Within rev-vdW-DF2, Al(C2H5)3 adsorbed on Al-terminated Al3Ta(110) precovered with 7.2 Cl per nm² (1.4 nm² cell) (remark: the surface itself rearranges; the layer rearranges into a lower form than its reference; may include a further rebuilding of the surface) is found to have a d_max(Al-C) within the adsorbate of 2.00 angstrom and a r_max(C–C), adsorbate-internal bonds of 1.54 angstrom.
Within rev-vdW-DF2, the aluminum acetylacetonate species Al(acac)(CH₃)₂ on Cu(111) (acac: acetylacetonate) is found to have a d_max(Al-C) within the adsorbate of 1.98 angstrom, a r_max(C–C), adsorbate-internal bonds of 1.50 angstrom, an Al-O bond length of the adsorbed species of 1.84 angstrom and a C-O bond length of the adsorbed species of 1.29 angstrom.